First-principles data

According to r2SCAN meta-GGA, Ti3Nb3Ge2Si [P-62m, No. 189] has an E_f of -0.7 eV/atom.
At the DFT (PBEsol) level, RbAsH2 [Imm2, No. 44] shows an E_f of -0.2 eV/atom.
According to r²SCAN+rVV10, HfZrTiTe5S [P1] has a density of electronic states g(E) within roughly 0.4 eV on either side of the Fermi level of 0.346 states/eV per atom.
At the DFT (PBEsol) level, SnGdO [P4/nmm, No. 129] shows a lowest optical phonon frequency at Γ (imaginary shown as negative) of 47.57 cm⁻¹.
According to MVS, Ni3PtO6 [R3, No. 146] (+2% biaxial strain in the (0001) plane) has a calculated bandgap of 0.5 eV.
At the r2SCAN meta-GGA level, CdN6 [C2, No. 5] (-1.2% uniaxial strain along [100]) (remark: without LO-TO splitting) shows an ω_max(Γ) of 2188 cm⁻¹.
At the DFT (PBEsol) level, Pd2VHf2 [I4/mmm, No. 139] shows a net magnetization of 0.5 μB/atom.
At the r2SCAN meta-GGA level, cristobalite-type BAsO4 (+1.2% biaxial strain in the (110) plane) shows a lowest optical phonon frequency at Γ (imaginary shown as negative) of 206.2 cm⁻¹, a mean κ_lat (T = 300 K) of 41.56 W/(m K), an in-plane (⊥ c) lattice thermal conductivity at 300 K of 42.70 W/(m K), a c-axis κ_lat at 300 K of 39.29 W/(m K) and a directionally averaged lattice thermal conductivity at 300 K without isotope scattering of 41.67 W/(m K).
At the HSE06 hybrid DFT level, Ag2As [P4/nmm, No. 129] shows a density of electronic states g(E) within roughly 0.2 eV on either side of the Fermi level of 0.372 states/eV per atom.
According to CHGNet 0.3.0+D3(BJ) (machine-learned potential), FeCe2KO6 [R-3, No. 148] has a cell volume per atom of 16 Å³/atom.
According to PBE0, ordered Mo0.25W0.75O3 [Cm, No. 8] has a cell volume per atom of 14 Å³/atom.
At the SevenNet-l3i5 (machine-learned potential) level, NbTa2TiC4 [P4/mmm, No. 123] shows a cell volume per atom of 11 Å³/atom.
At the r²SCAN+rVV10 level, AgCs2Cl [Cmcm, No. 63] shows an E_f of -1.1 eV/atom.
At the DFT-LDA level, Zr2AuAs4 [P-4m2] shows an E_f of -0.7 eV/atom.
According to HSE06 hybrid DFT, CaYIr4 [F-43m] (+2% biaxial strain in the (001) plane) has a density of electronic states g(E) within roughly 0.2 eV on either side of the Fermi level of 0.681 states/eV per atom, a ΔE vs. the undeformed cell of 11.56 meV/atom and an average in-plane stress (tensile positive) of 5.149 GPa.
At the r2SCAN meta-GGA level, SnLa2SrO6 [R-3, No. 148] (remark: without LO-TO splitting) shows an ω_max(Γ) of 625 cm⁻¹.
At the PBE0+SOC level, Ga7Sb5As2 [R3m, No. 160] shows a cell volume per atom of 27 Å³/atom.
At the r2SCAN meta-GGA level, RbAg3Te2 [P-3m1] (+0.8% biaxial strain in the (0001) plane) shows an ε⊥ (normal to the (0001) plane) of -1.273 %.
At the DFT (PBEsol) level, ZnBeGeSiAs4 [I-4, No. 82] shows a me* of 0.30 m0.
According to DFT (PBEsol), SnAg2MgTe4 [P-42m, No. 111] (remark: without LO-TO splitting) has an ω_max(Γ) of 257 cm⁻¹.
According to r2SCAN meta-GGA, ordered CaS0.25Se0.75 [Cmmm, No. 65] (-3.6% biaxial strain in the (001) plane, other dimensions held) has a ΔE vs. the undeformed cell of 29.56 meV/atom and an average in-plane stress (tensile positive) of -5.646 GPa.
According to MS2, GaGe2Sb [I-42d, No. 122] has a density of electronic states g(E) within roughly 0.2 eV on either side of the Fermi level of 0.016 states/eV per atom.
At the HSE06 hybrid DFT level, Nb2LuLaO8 [Cm, No. 8] (+2% biaxial strain in the (001) plane, other dimensions held) shows a calculated direct band gap of 4.534 eV.
At the optPBE-vdW level, In3VNb2Hf6 [Cmmm, No. 65] (remark: doubtful) shows a maximum local spin moment of 1.211 Bohr magnetons.